Computed values

We ran r²SCAN+rVV10 on an N atom (bonded to 2 H, and to 2 Ru of the surface) of intact adsorbed NH2 on Ru(0001), with a quarter layer of O in hcp hollows (2×2) (coverage 0.99 per nm²) and found that its interatomic distance between bonded N and H atoms is 1.02 angstrom, its smallest r(N–Ru) to a substrate atom is 2.07 angstrom, its longest N–Ru bond length to the surface is 2.14 angstrom and its height relative to the topmost heavy atom of the surface before adsorption is 0.5 angstrom.